DFT results

SevenNet-l3i5+D3(BJ) (machine-learned potential) run on TlCs4Cl5 [I4], -1.2% [100] uniaxial strain finished: strain energy per atom = 0.258 meV per atom, σ_uniaxial (tensile > 0) = -0.173 GPa
GAM run on ordered YHf0.75Zr0.25Sb [C2/m] finished: mean atomic volume = 25.1 Å3/atom
DFT (r2SCAN) run on Sn7Se4Te3 [R3m] finished: mean atomic volume = 29.3 Å3/atom
DFT-PBEsol run on Al4Ti2Ta [I4/mmm] finished: lowest zone-center optical phonon frequency (negative if imaginary) = 94.99 cm⁻¹, 300 K lattice-scattering resistivity in the basal plane = 61.80 micro-ohm cm, ρ_c (phonon-limited, 300 K) = 20.87 micro-ohm cm, λ = 0.314, mean free path of electrons at 300 K = 5.196 nm
mTASK run on AlGa2Tl2Sb5 [R3m] finished: average DOS within approximately ±0.2 eV of the Fermi level = 0.025 states/eV per atom
DFT (LDA) run on CuTi3B4 [Pmmm] finished: average DOS within approximately ±0.2 eV of the Fermi level = 0.372 states/eV per atom
DFT (r2SCAN) run on ordered Mg1.5Cd0.5Pd3Si [R3m] finished: average DOS within approximately ±0.4 eV of the Fermi level = 0.253 states/eV per atom, maximum zone-centre phonon frequency ω_max of the modelled cell = 424.6 cm⁻¹
SevenNet-l3i5 (machine-learned potential) run on KOsF6 (potassium hexafluoroosmate(V)) [R-3m] finished: formation energy per atom = -2.19 eV/atom
DFT-PBEsol run on ordered BaLaAgSe0.5S2.5 [Cm] (remark: without LO-TO splitting) finished: highest-frequency Γ mode without LO–TO splitting = 299 cm⁻¹
TPSS run on Ga2Ta4CN [P-3m1] finished: average DOS within approximately ±0.2 eV of the Fermi level = 0.320 states/eV per atom
DFT-PBEsol run on AlB2PAs2 [Imm2], -2% [010] uniaxial strain finished: lattice constant a = 3.510 angstrom, b = 10.32 angstrom, cell parameter along the c axis = 5.128 angstrom, ρ_calc = 4.102 g/cm^3, nearest-neighbor distance averaged over all atoms = 2.056 angstrom, d_min(Al–first shell) = 2.312 angstrom
GW (G0W0 from r2SCAN) run on AlB4N5 [I-4m2], +1% [110] uniaxial strain finished: calculated smallest valence-to-conduction band gap at the same k-point = 5.280 eV